Within ωB97M-V//r²SCAN+rVV10, acetylacetone (enol) adsorbed on hydroxylated α-Al2O3(0001), with 15.3 bridging OH per nm² (coverage 0.73 per nm², intact) (remark: not checked against measurements) is found to have an adsorption energy, negative when adsorption is favourable of -0.88 eV.
polar o-ZrO2 with 6.25% of the cations replaced by Y and 1.56% of the O sites left vacant as compensation (stress-free, one quasi-random Zr30Y2O63 cell) was studied in GGA-PBEsol, where its mean static dielectric constant at fixed strain equals 26.5, its tr(ε∞)/3 equals 5.42, its static dielectric constant for E ∥ a (long axis), clamped cell equals 22.4, its static relative permittivity εr along the b axis at constant strain equals 28.3 and its εc at fixed strain (static, polar axis) equals 29.0.
Within DD-PBE0 on r²SCAN+rVV10 geometries, the perovskite phase of BaSnO3 ((001) film at +3% biaxial strain, space group Fmmm) (remark: not checked against measurements; its symmetry isn't settled) is found to have a theoretical band gap of 2.21 eV.
Within PBE0-D3(BJ), gaseous Sr(tfac)2 (tfac: trifluoroacetylacetonato) is found to have a Sr-O bond length (central atom to ligand) of 2.382 Å, an IAO partial charge of the central Sr atom of 1.85 e and a QTAIM atomic charge q(Sr) at the central atom of 1.72 e.